Computed values

compound; case; functional; magnetic moment within the AlF's atomic spheres (at 6.67 fs) [μB]; magnetic moment within the AlF's atomic spheres (at 13.58 fs) [μB]; magnetic moment within the AlF's atomic spheres (at 21.04 fs) [μB]; magnetic moment within the AlF's atomic spheres (at 28.03 fs) [μB]; magnetic moment within the AlF's atomic spheres (at 37.32 fs) [μB]; magnetic moment within the AlF's atomic spheres (at 47.78 fs) [μB]
fluorinated α-Al₂O₃(11̄02) with 8.2 terminal F and 8.2 bridging F per nm²; recoil ejection of AlF from the surface, single trajectory, 15.79 eV kick to the whole AlF group along the outward normal (3 Al-O and 2 Al-F surface bonds, Al 1.57 Å below the topmost atom), 1.22 nm² surface cell at 0 K; r2SCAN molecular dynamics; 0.00; 0.00; 0.00; 0.00; 0.00; 0.26